180°-twisted (antiparallel) SnS2 bilayer whose stacking slides from AbC AcB to AbC BaC, 4 GPa out-of-plane compression, bottom-to-top site notation, anions capitalized; optB86b-vdW (remark: not checked against measurements; sensitive to the choice of valence shells); shear DW energy (FK model): 1.288 eV/nm; tensile domain wall energy (Frenkel-Kontorova model): 2.087 eV/nm; domain wall (DW) width (tensile type, Frenkel-Kontorova estimate): 3.23 nm
a parallel bilayer of MoSe2 sliding from AbA BcB to AbA CaC stacking, at +1% biaxial strain, sites lettered from the bottom, anions in capitals; optB86b-vdW (remark: not checked against measurements; sensitive to the choice of valence shells); shear DW energy (FK model): 0.893 eV/nm; tensile domain wall energy (Frenkel-Kontorova model): 1.430 eV/nm; domain wall (DW) width (tensile type, Frenkel-Kontorova estimate): 5.80 nm
R-type 2L-WSe2 in a sliding-induced stacking transition from AbA BcB to AbA CaC, with -2% biaxial strain applied, stacking notation starts at the bottom, capitals mark anions; LDA (remark: not checked against measurements); shear DW energy (FK model): 1.090 eV/nm; tensile domain wall energy (Frenkel-Kontorova model): 1.691 eV/nm; domain wall (DW) width (tensile type, Frenkel-Kontorova estimate): 6.61 nm
2L α-In2Se3 (tetrahedral sides inward, AcBbA/BcCaB → AcBbA/CaAbC sliding), with -4% biaxial strain applied, stacking notation starts at the bottom, capitals mark anions; LDA (remark: not checked against measurements; a layer's own planes slip at some shifts, so it may keep its form only by symmetry); shear DW energy (FK model): 0.611 eV/nm; tensile domain wall energy (Frenkel-Kontorova model): 1.189 eV/nm; domain wall (DW) width (tensile type, Frenkel-Kontorova estimate): 7.37 nm